{"formula": "orthorhombic NbTe5", "sg": "Cmcm, No. 63", "xc": "r2SCAN, intrinsic part, bands filled at 300 K", "σSH (r2SCAN, spin ∥ spin current) [ħ/e S/cm]": 162, "spin Hall conductivity σSH from the r2SCAN meta-GGA [ħ/e S/cm]": 190}
{"formula": "rhombohedral Ta7Hf3C6", "sg": "R-3m, No. 166", "xc": "r2SCAN, intrinsic part, bands filled at 300 K", "σSH (r2SCAN, spin ∥ spin current) [ħ/e S/cm]": 67, "spin Hall conductivity σSH from the r2SCAN meta-GGA [ħ/e S/cm]": -1116}